compound; system; functional; remark; core-level C 1s binding-energy shift (relative to C bonded to 3 H and Ga in gaseous GaMe3) [eV]
clean (110) surface of GaAs; "C atom (in CH3; bonded to 3 H, and to Ga of the surface) of reacted GaMe3 (split into C2H6Ga (on As) and CH3 (on Ga)), coverage 0.74 per nm²"; PBEsol ΔSCF on r2SCAN+rVV10 geometries; "not checked against measurements; other products may be lower"; -1.57